| formula | symmetry | method | remark | E_mix (ref. Pd3Bi2Se2 and Pd3Sb2Se2, both C2/m) [meV atom⁻¹] |
|---|---|---|---|---|
| Pd6BiSb3Se4 | Cm | r2SCAN | doubtful: it includes the strain energy of another functional's geometry | -9.925 |